Simulation summary

Calculations on orthorhombic Ca2MnAs2 in Cmc21, #36 with r²SCAN shifted to the HSE06 gap yield a refractive index along the a axis at 589 nm of 3.53, a refractive index along the b axis at 589 nm of 3.67 and a refractive index along the c axis at 589 nm of 3.57.
With r²SCAN+U shifted to the HSE06 gap, we obtain for monoclinic Mn5(SO3)2(SO4)(OH)4·2H2O in P21/m, #11 a refractive index n for 589 nm light polarised at 34° to the c axis of 1.68, a refractive index at 589 nm in a direction 45° from the a axis of 1.69 and a refractive index along the b axis at 589 nm of 1.70.